Simulation summary

Task: estimate the r²SCAN with semicore states result for an In atom (bonded to 6 O at 2.11 to 2.30 Å) (the lower in coupling of 2 such) in amorphous indium gallium zinc oxide with an atomic ratio of In:Ga:Zn = 10:1:1 (melt-quench model no. 3, without defects) (remark: such values missed their lab check, which had only other elements; a learned potential made the glass).
Answer: quadrupole coupling constant C_Q of ¹¹⁵In 141 MHz

Task: estimate the scalar-relativistic r²SCAN result for an isolated neutral C–In atom pair (lowest-energy state found, μ > 0 for In(δ+) polarity).
Answer: electric dipole moment at an internuclear distance of 1.6 Å 2.73 D, electric dipole moment at an internuclear distance of 1.8 Å 1.34 D and electric dipole moment at an internuclear distance of 2 Å 1.87 D

Task: estimate the r²SCAN+rVV10 on rev-vdW-DF2 geometries result for an ordered monolayer of the alcohol C8H18O (R-OH → RO* + ½ H2, R = octyl) on bare W(110) surface (1-molecule cell, 3.54 molecules/nm²) (remark: not checked against measurements).
Answer: monolayer formation energy per molecule from the uncoated substrate and the vapor (negative values favorable) -2.26 eV and work function of the bare surface 5.01 eV

Q: What does scalar-relativistic r²SCAN give for an isolated pair of neutral Ca and Cd atoms (lowest electronic state found, head-on collision, by centre-of-mass energy) (remark: not checked against measurements)?
A: The turning-point distance for a collision energy of 1 eV is 2.536 Å, the turning-point distance for a collision energy of 3 eV is 2.140 Å, the turning-point distance for a collision energy of 10 eV is 1.738 Å, the turning-point distance for a collision energy of 30 eV is 1.403 Å, the turning-point distance for a collision energy of 100 eV is 1.082 Å and the turning-point distance for a collision energy of 300 eV is 0.825 Å.

Q: What does HSE06 on r²SCAN geometries give for a Zn atom (neighbours O at 1.96, 2.01, 2.16 and 2.20 Å; H at 1.73 Å; nearest metal Ga at 3.09 Å; 1.73 Å from the defect) at an O vacancy holding one H (charge 0; as H on metal; the missing O was bonded to 1 Ga and 2 Zn; nearest metals Ga at 1.7 Å, Zn at 1.8 Å, Zn at 2.2 Å, Zn at 2.6 Å and Ga at 3.2 Å) in amorphous indium gallium zinc oxide with an atomic ratio of In:Ga:Zn = 1:3:6 (remark: a learned potential made the glass; this form is never the stable one in HSE06)?
A: The N_s↑ − N_s↓ in the atom's PAW sphere is 0.009 electrons, the l = 1 projected spin population in the atom's PAW augmentation sphere is 0.018 electrons and the d spin density integrated over the atom's PAW sphere is 0.009 electrons.

Task: estimate the ωB97M-V//ωB97X-D3(BJ) result for the gas-phase ion-pair formation e⁻ + GeCpCl3 → GeCl3⁻ + Cp⁺ + e⁻ (remark: not checked against measurements).
Answer: thermochemical threshold at 0 K 6.98 eV

Q: What does HSE06 hybrid DFT give for oxygen vacancy (V_O) in amorphous indium gallium zinc oxide with In:Ga:Zn = 3:1:1 (O coordination 2 In + 1 Ga, mean of 3 sites) (remark: a learned potential made the glass; not checked against measurements; the RPA puts such levels lower in energy; leaves out sites that trap nothing; some of its traps are shallow in r2SCAN, and may ionise in a larger cell)?
A: The (0/+2) charge transition level below the CBM is -0.23 eV and the position of the +2/0 charge-state transition below the conduction band bottom, once each charge state has taken any downhill hop is -0.21 eV.

Task: estimate the r2SCAN meta-GGA result for a Pb substitutional on C in 4H-silicon carbide (site 2b, first coordination shell 4 × Si, average site–Si distance 1.88 Å).
Answer: Pb–Si nearest-neighbour bond length for charge +1 2.32 Å, off-centre displacement of the Pb atom at charge +1 0.05 Å, Pb–Si nearest-neighbour bond length for charge 0 2.31 Å and off-centre displacement of the Pb atom at charge 0 0.02 Å

Task: estimate the r²SCAN+rVV10 result for the ligand transfer F* + Al(CH3)3 → CH3* + AlF(CH3)2, which hands CH3 to a top Si atom (originally bonded to 3 N and 1 F) on β-Si3N4(0001) surface terminated with 6.0 F and 6.0 NH per nm² (1.50 nm² slab cell).
Answer: zero-point energy correction to the activation barrier, relative to the adsorbed state 0.05 eV, zero-point contribution to the energy of the transition state above the separated reactants 0.11 eV, ZPE contribution to the adsorption energy of the unreacted adsorbed state 0.06 eV and reaction ZPE change, ΔZPE_rxn (separated products minus separated reactants) 0.05 eV

Task: estimate the rev-vdW-DF2 result for Ru(Me-amd) adsorbed on Ru/Si-terminated CsCl-type RuSi(110) (Me-amd: N,N'-dimethylacetamidinate).
Answer: sum of net atomic Bader charges over the adsorbate -0.20 e, ΔWF on adsorption, 0.97 nm² per adsorbate -1.08 eV and harmonic ν_max of the adsorbate 3050 cm^-1

Q: What does DFT (PBEsol) give for the band of the Hf-O stretch of O bonded to Hf and Si (mixed with the motion of the slab's own bonds; Si-O stretch of O bonded to Hf and Si; one mode per cell) at the reacting site after the step O-H* + HfCl4 → O-HfCl3* + HCl on silicon (100)-(2×1) surface with one OH group and one hydrogen atom per dimer and the groups lined up on one side of the row (1.2 nm² per periodic cell) (remark: not checked against measurements; the product may have lower forms; less sure, as it couples to atoms that were held)?
A: The absolute IR intensity A per cell (E-field perpendicular to the surface) is 3.0 km/mol.

Task: estimate the r²SCAN ΔSCF on r²SCAN+rVV10 geometries result for a surface Pt atom (bonded to 9 Pt, and to Mo of the adsorbate; level with the adsorbate-free surface's top heavy atom) beside the adsorbed product of the step MoO2Cl2 → MoOCl2* + O* on bare Pt(111) (coverage 0.94 per nm²) (remark: its lab check passed, but had no case like this; the program warned about the relaxation's electronic state; the product may have lower forms).
Answer: binding energy E_b of the platinum 4f7/2 level with respect to the Fermi energy after calibration to one experimental line 70.84 eV, Pt 4f7/2 core-level shift with respect to the substrate line -0.22 eV, Pt 4f7/2 BE shift from the substrate line (initial-state part only) -0.43 eV and screening component of the substrate-referenced platinum 4f7/2 binding-energy shift 0.21 eV

Q: What does G0W0@r²SCAN + r²SCAN relaxation energies give for the Ti interstitial in ferroelectric lithium tantalate (remark: a lower state may be missing; the guest may have taken a host atom's site; less sure for a partly filled d or f shell; the host's gap is unsure; a doubtful quasiparticle; not converged with the cell's size; not checked against measurements)?
A: The (0/+1) charge transition level above the VBM is 5.31 eV.

Task: estimate the r2SCAN meta-GGA result for a Ga atom (bonded to 4 O; 3.59 Å from the defect) at interstitial H (charge -1; as H on metal; nearest metals Ga at 1.6 Å, Zn at 1.8 Å, Ga at 2.9 Å, Ga at 3.2 Å and Zn at 3.2 Å) in amorphous gallium zinc oxide with an atomic Ga:Zn ratio of 2:1 (remark: not checked against measurements; a learned potential made the glass; usually not the lowest form at this charge; includes a lasting rearrangement of the glass; without the cell's charged background, about 0.2 eV higher per unit of positive charge; with the core hole its sign may differ).
Answer: initial-state chemical shift of the Ga 1s binding energy from its mean in the defect-free film 0.18 eV and initial-state Ga 1s core-level binding energy shift relative to the same atom in the defect-free structure 0.02 eV

Q: What does LAK on r²SCAN geometries give for an O atom (bonded to 3 Ga; to 4 Ga without the defect; 1.72 Å from the defect) at an O vacancy (charge +2; the missing O was bonded to 3 Ga; nearest metals Ga at 2.1 Å, Ga at 2.1 Å, Ga at 2.3 Å, Ga at 2.7 Å and Ga at 3.1 Å) in amorphous Ga2O3 (a-Ga2O3) (remark: such values missed their lab check; a learned potential made the glass)?
A: The ¹⁷O NMR quadrupolar coupling parameter C_Q is 5.07 MHz.

Q: What does HSE06 hybrid DFT give for a Ti substitutional on Ga in wurtzite gallium nitride in P63mc, No. 186 (lowest-energy configuration for each charge state) (remark: not checked against measurements)?
A: The lowest eigenvalue of the elastic dipole tensor in charge state 0 (positive for lattice expansion) is 2.5 eV, the intermediate principal elastic dipole component, charge 0 (sign convention: positive = expansive) is 4.2 eV and the elastic dipole tensor, max. principal value (q = 0, > 0 for expansion) is 6.2 eV.

Q: What does ωB97M-V//ωB97X-D3(BJ) give for gaseous ZrCl3(NSi2H6) (name: trichloro(disilylamido)zirconium)?
A: The nitrogen 2p content of the orbital vacated by vertical electron removal is 60 %, the hydrogen 1s content of the orbital vacated by vertical electron removal is 24 %, the chlorine 3p content of the orbital vacated by vertical electron removal is 8 %, the zirconium 4d content of the orbital vacated by vertical electron removal is 4 % and the r.m.s. radius of the orbital that loses an electron on vertical ionisation is 2.0 Å.

Task: estimate the ωB97M-V/SMD//B3LYP-D4 with no outer waters result for aqueous [Au(C3H4N2)(H2O)3]³⁺ (square planar, singlet, ligand bound by 1 ring N, protonated at ring N; ligand, in any protonation state: pyrazole).
Answer: net atomic charge of gold from intrinsic atomic orbitals 1.57 e, intrinsic atomic orbital charge on the pyrazole ligand 0.48 e, mean IAO charge of the aqua ligands 0.32 e and maximum hydrogen IAO charge 0.484 e

Task: estimate the rev-vdW-DF2 result for Ti on Mo's site beside an adatom of H in free-standing monolayer 2H-MoTe2 (remark: the same atoms are lower as another defect; such values missed their lab check).
Answer: (0/+1) charge transition level above the VBM -0.17 eV, (0/+1) charge transition level below the CBM 1.27 eV, defect level ε(+1/0) with respect to the vacuum level -5.25 eV, (−1/0) charge transition level above the VBM 0.43 eV, (−1/0) charge transition level below the CBM 0.68 eV and defect level ε(0/-1) with respect to the vacuum level -4.65 eV

Q: What does r²SCAN+rVV10 give for the removal of one surface atom as SiF4(g) on α-cristobalite SiO2(101) slab with 4.9 surface F per nm² plus 2 F in place of each of 3.7 O per nm² (1.63 nm² slab cell) (remark: not checked against measurements; an upper bound)?
A: The ΔE_removal at the most favorable site found, with any ligands drawn from the surface is 2.03 eV.

Q: What does PW6B95-D3(BJ)//ωB97X-D3(BJ) give for the gas-phase complex formed between TiBr4 and HN(CH3)2 before protolysis releases HBr and leaves Ti(N(CH3)2)Br3 (total electron spin 0) (remark: not checked against measurements)?
A: The H_rel (298 K, separated reactants as zero) is -75.0 kJ mol⁻¹.

Task: estimate the DFT (PBEsol) result for Al self-diffusion along the Σ9 (221)[1-10] symmetric tilt grain boundary in fcc Al (remark: the same calculation in r2SCAN missed its lab check).
Answer: vacancy formation energy of Al 0.48 eV and SIA formation energy of Al 0.68 eV

Task: estimate the HSE06 (relaxed in HSE06) result for F interstitial in amorphous In-Zn-O (In:Zn = 1:1) (fluoride site at q = -1, bond lengths F–Zn 2.07 and 2.50 Å, F–In 2.27 Å, E_F at the CBM, referenced to ½F2) (remark: a learned potential made the glass; not checked against measurements; one site in one model).
Answer: ΔE_f (charge -1) -2.84 eV

Q: What does r²SCAN on r²SCAN+rVV10 geometries give for a vacuum-separated HfO2 (011) slab containing 8 cation planes and constructed from the non-centrosymmetric orthorhombic structure (space group Pca2_1) (polar along c, each face carrying 4 H2O per 37 Å² surface cell) (remark: not checked against measurements; some molecules are loosely bound and turn easily; sensitive to the arrangement of H)?
A: The electron potential energy in vacuum outside the positive polar surface minus that outside the negative one is -1.32 eV.

Q: What does HSE06 hybrid DFT give for the Ni interstitial in zinc blende SiGe (ordered alloy, lowest-energy configuration along the migration path) (remark: not checked against measurements)?
A: The lowest eigenvalue of the elastic dipole tensor in charge state 0 (positive for lattice expansion) is 2.2 eV, the intermediate principal elastic dipole component, charge 0 (sign convention: positive = expansive) is 2.2 eV and the elastic dipole tensor, max. principal value (q = 0, > 0 for expansion) is 4.3 eV.

Q: What does r²SCAN ΔSCF on r²SCAN+rVV10 geometries give for a C atom (bonded to 3 H and N; one of 4 alike) of intact adsorbed SiMe2(NMe2)2 on a-InGaZnO4 (6.9 OH/nm²) (adsorption density 0.86 nm⁻²) (remark: its lab check passed, but had no case like this; one small patch, and a learned potential made the glass; the surface is metastable, as it has a lower form; a bond of the surface opens)?
A: The C 1s binding energy (referenced to the vacuum level of the adsorbate-free surface, calibrated to one measured line) is 290.57 eV.

Task: estimate the r²SCAN-D4//ωB97X-D3(BJ) result for the product complex of the gas-phase reaction MoCl5 + Si(OSiH3)3 → MoCl4 + SiCl(OSiH3)3 (triplet; second reactant: a molecular model of an E′ centre, which is a threefold Si with an unpaired electron; surface modeled: silica) (remark: not checked against measurements).
Answer: H_rel (298 K, separated reactants as zero) -308.6 kJ mol⁻¹

Q: What does r²SCAN on r²SCAN+rVV10 geometries give for an I atom (bonded to Ti; one of 4 alike) of gaseous titanium tetraiodide (TiI4) (molecule in vacuo)?
A: The Bader effective charge of iodine in the ground state is -0.41 e and the final-state partial charge on I from Bader analysis, including the charge of the core hole is 0.16 e.

Q: What does optB88-vdW//rev-vdW-DF2 give for the reaction Ru(C2H5)Cp(CO)2* + H* → RuCp(CO)2* + C2H6* on Ru(0001) precovered with 10.1 H per nm² (slab cell with a surface area of 1.59 nm²) (remark: the same calculation in rev-vdW-DF2 missed its lab check on clean surfaces' barriers; the barrier may be too high, as the path starts above the reactants' lowest state; the search may have missed a lower arrangement of the layer; the clean surface's cell may differ in width)?
A: The E_TS(covered) − E_TS(clean), both relative to the gas phase is 0.39 eV.

Task: estimate the TASK result for O-vacancy defect near the interface of an amorphous HfO2 film on amorphous InGa3Zn2O8 (0.7 Å into the a-InGa3Zn2O8 from interface 1) (remark: one site in one model; a metastable level in HSE06; the glass itself may hold the carrier; includes a wider rearrangement of the stack; the same calculation in HSE06 missed its lab check).
Answer: Fermi level above the amorphous InGa3Zn2O8 VBM at which charge states +1 and 0 have equal formation energy 1.78 eV

Q: What does HSE06 ΔSCF give for a Ga atom (bonded to 4 N at 1.95 to 1.97 Å; 4.9 Å from the defect's centre; 1.0 Å into the Al0.25Ga0.75N from the interface at the N face (000-1) of GaN) at interstitial H (charge -1; 0.3 Å into the Al0.25Ga0.75N from the interface at the N face (000-1) of GaN) in a stack of pseudomorphic Al0.25Ga0.75N on GaN(0001) (remark: atoms' shifts narrowly missed their lab check; one small model of the interface; the alloy is an ordered stand-in; includes this model's interface dipole)?
A: The Ga 2p CLS vs. the mean BE in the defect-free GaN interior is -0.29 eV.

Task: estimate the rev-vdW-DF2 result for substitutional Ag at the Ta site 0.8 Å below the Si-terminated TaSi2(10-12) surface.
Answer: Ag height above the topmost atoms of the clean surface -0.65 Å, off-site relaxation distance of silver 0.14 Å, nearest-neighbor Ag–Si distance 2.64 Å, nearest-neighbor Ag–Ta distance 3.22 Å, Ag Bader charge -0.18 e and maximum displacement of the host atoms 0.90 Å